DFT results

ScNiBi2 (space group P4/nmm), at 1.5 GPa by LDA → near-Fermi-level density of states (DOS, window half-width ≈ 0.2 eV) 0.631 states/eV per atom
1T-silicon ditelluride by rVV10 → near-Fermi-level density of states (DOS, window half-width ≈ 0.2 eV) 0.537 states/eV per atom, mean carrier speed at the Fermi energy 4.889 10⁵ m/s
germanium carbide (space group P3m1, trigonal), -2% biaxial strain in the (0001) plane by r2SCAN+rVV10 → near-Fermi-level density of states (DOS, window half-width ≈ 0.2 eV) 0.175 states/eV per atom, strain energy Es 11.11 meV per atom, average in-plane normal stress (+ tensile, − compressive) -7.061 GPa
full-Heusler MnCo2Ge, -1% biaxial strain in the (111) plane by TM → near-Fermi-level density of states (DOS, window half-width ≈ 0.2 eV) 0.318 states/eV per atom, mean carrier speed at the Fermi energy 5.042 10⁵ m/s, spin polarisation of the electronic states near the Fermi level 99.24 %, largest local magnetic moment (spin contribution) 3.002 μ_B [experimental value: unstrained MnCo2Ge (L21, Fm-3m): ordered moment = 3.6 μB (for Mn)]
MgLa2MoO6 (space group R-3, rhombohedral) by SCAN → near-Fermi-level density of states (DOS, window half-width ≈ 0.2 eV) 0.448 states/eV per atom, spin polarisation of the electronic states near the Fermi level 100 %, largest local magnetic moment (spin contribution) 1.599 μ_B
palladium monoselenide (space group R-3m, rhombohedral) by optB86b-vdW → near-Fermi-level density of states (DOS, window half-width ≈ 0.2 eV) 0.575 states/eV per atom, mean carrier speed at the Fermi energy 6.421 10⁵ m/s
RuFeCoGa (space group F-43m, cubic) by HISS → near-Fermi-level density of states (DOS, window half-width ≈ 0.2 eV) 0.500 states/eV per atom, spin polarisation of the electronic states near the Fermi level -65.77 %, largest local magnetic moment (spin contribution) 3.417 μ_B
WVS4 (space group Cmm2, orthorhombic) by rSCAN → near-Fermi-level density of states (DOS, window half-width ≈ 0.2 eV) 0.429 states/eV per atom
EuPd3B (space group Pm-3m, cubic) by PBEsol+U → near-Fermi-level density of states (DOS, window half-width ≈ 0.2 eV) 0.800 states/eV per atom, spin polarisation of the electronic states near the Fermi level 7.21 %, largest local magnetic moment (spin contribution) 6.718 μ_B
Mg4PdCu2 (space group R-3m, rhombohedral) by PBEsol → near-Fermi-level density of states (DOS, window half-width ≈ 0.2 eV) 0.366 states/eV per atom, Hill-averaged shear modulus GH 29.31 GPa, Hill-averaged Young's modulus 76.62 GPa, stiffness matrix element C11 109.6 GPa, stiffness matrix element C12 59.75 GPa, stiffness matrix element C13 40.75 GPa
Ru3Co2Al5 (space group R-3m, rhombohedral) by PBEsol → near-Fermi-level density of states (DOS, window half-width ≈ 0.2 eV) 0.672 states/eV per atom
FeCo2Rh (space group I-4m2, tetragonal) by LDA → near-Fermi-level density of states (DOS, window half-width ≈ 0.2 eV) 1.791 states/eV per atom, mean carrier speed at the Fermi energy 2.181 10⁵ m/s, spin polarisation of the electronic states near the Fermi level 17.27 %, largest local magnetic moment (spin contribution) 2.119 μ_B
Nb2VNi (space group Ama2), +0.8% uniaxial strain along [010] by HSE06 → near-Fermi-level density of states (DOS, window half-width ≈ 0.2 eV) 0.700 states/eV per atom, strain energy Es 0.566 meV per atom, uniaxial stress σ (positive in tension) 1.538 GPa
HfAuF6 (space group R-3, rhombohedral) by LDA (remark: doubtful: a missing or small moment may come from starting with too little spin, or none) → near-Fermi-level density of states (DOS, window half-width ≈ 0.2 eV) 0.967 states/eV per atom
CsKGa2Pb2 (space group P4mm, tetragonal) by HSEsol (remark: doubtful: the k-mesh, or the interpolation on it, may be too coarse) → near-Fermi-level density of states (DOS, window half-width ≈ 0.2 eV) 0.189 states/eV per atom
Zr2CoZn (space group P4/mmm, tetragonal), on the lattice of Ti2CoZn by HSE06 → near-Fermi-level density of states (DOS, window half-width ≈ 0.2 eV) 0.518 states/eV per atom, mean carrier speed at the Fermi energy 3.988 10⁵ m/s
antiperovskite Sc3InN (space group Pm-3m) by LAK → near-Fermi-level density of states (DOS, window half-width ≈ 0.2 eV) 0.508 states/eV per atom
La2NiCu (space group Amm2, orthorhombic), +6.75% shear strain between [100] and [001] by PBEsol → near-Fermi-level density of states (DOS, window half-width ≈ 0.2 eV) 0.946 states/eV per atom, mean carrier speed at the Fermi energy 2.836 10⁵ m/s, strain energy Es 4.610 meV per atom, shearing stress 1.037 GPa
NiRu7 (space group P-6m2, hexagonal), -1.5% biaxial strain in the (10-10) plane by WC → near-Fermi-level density of states (DOS, window half-width ≈ 0.2 eV) 1.098 states/eV per atom
SrCaCd2O4 (space group I4/mmm, tetragonal) by r²SCAN → near-Fermi-level density of states (DOS, window half-width ≈ 0.2 eV) 0.068 states/eV per atom
bismuth trisulfide (space group R-3m, rhombohedral), at 2 GPa by WC → near-Fermi-level density of states (DOS, window half-width ≈ 0.2 eV) 0.208 states/eV per atom
La2Pd2Cu (space group C2/m, monoclinic), on the lattice of La2Au2Cu by HSE06 → near-Fermi-level density of states (DOS, window half-width ≈ 0.2 eV) 0.552 states/eV per atom
ferrous sulfide (space group P-6m2, hexagonal), at 3 GPa by HSE06 (remark: not the ground state) → near-Fermi-level density of states (DOS, window half-width ≈ 0.2 eV) 0.204 states/eV per atom, spin polarisation of the electronic states near the Fermi level 9.66 %, largest local magnetic moment (spin contribution) 3.459 μ_B [experimental value: FeS (hexagonal) at ambient pressure: ordered moment = 4 μB (for Fe, neutron diffraction)]
Ti5Nb4Ir (space group P4/mmm), on the lattice of Ti5Mo4Ir by LDA → near-Fermi-level density of states (DOS, window half-width ≈ 0.2 eV) 1.324 states/eV per atom
Ni3Sb (space group Pm-3m, cubic) by MS-PBEl → near-Fermi-level density of states (DOS, window half-width ≈ 0.2 eV) 0.895 states/eV per atom, mean carrier speed at the Fermi energy 2.710 10⁵ m/s
Ca2Co3Cd (space group R-3m), spins up-up-down by HISS → near-Fermi-level density of states (DOS, window half-width ≈ 0.2 eV) 0.343 states/eV per atom, spin polarisation of the electronic states near the Fermi level 12.41 %, largest local magnetic moment (spin contribution) 1.920 μ_B
AuAg2Sb4 (space group C2/m, monoclinic) by HSE12s → near-Fermi-level density of states (DOS, window half-width ≈ 0.2 eV) 0.290 states/eV per atom
UPSe (space group P4/nmm, tetragonal), +1.6% uniaxial strain along [001] by PBEsol+SOC → near-Fermi-level density of states (DOS, window half-width ≈ 0.2 eV) 1.597 states/eV per atom, largest local magnetic moment (spin contribution) 1.515 μ_B, maximum absolute site-resolved orbital moment m_orb 2.029 μ_B [experimental value: unstrained UPSe (ZrSiS type, P4/nmm): ordered moment = 1.4 μB (for U)]
Os6BSi2 (space group P-62m, hexagonal) by AM05 → near-Fermi-level density of states (DOS, window half-width ≈ 0.2 eV) 0.636 states/eV per atom
RhPd4Zn5 (space group P4/mmm, tetragonal), +1% uniaxial strain along [001] by vdW-DF2 → near-Fermi-level density of states (DOS, window half-width ≈ 0.2 eV) 0.327 states/eV per atom, strain energy Es 0.281 meV per atom, uniaxial stress σ (positive in tension) 0.749 GPa
wolfram (space group Fm-3m, cubic) by vdW-DF3-opt1 → near-Fermi-level density of states (DOS, window half-width ≈ 0.2 eV) 1.258 states/eV per atom, mean carrier speed at the Fermi energy 4.982 10⁵ m/s
CoPd7 (space group Fm-3m, cubic) by PBEsol → near-Fermi-level density of states (DOS, window half-width ≈ 0.2 eV) 1.698 states/eV per atom, spin polarisation of the electronic states near the Fermi level -45.55 %, Hill-averaged shear modulus GH 70.59 GPa, Hill-averaged Young's modulus 189.9 GPa, stiffness matrix element C11 260.6 GPa, stiffness matrix element C12 176.7 GPa